ScLa2FeO6 (R-3, rhombohedral) / GGA-PBEsol (remark: not the ground state) / average nearest-neighbor distance around La (CN = 6): 2.566 Å
La3YGe2I4 (Pm, monoclinic) / PBE+D3(BJ) / average nearest-neighbor distance around La (CN = 6): 3.156 Å / average nearest-neighbor distance around Y (CN = 6): 3.055 Å